GGA-PBE run on Ti2CSi (P21/m), (100) facet, 9.3 Å thick finished: surface energy γ = 1.39 J/m²
PW91 run on Ta3Hf2C5 (C2/m) finished: electronic density of states near the Fermi level (within about 0.4 eV) = 0.257 states/eV per atom